Calculated properties

Crystal, Symmetry, Method, Electron band mass [mₑ]
GaAl2N3, P3m1, GLLB-SC, 0.27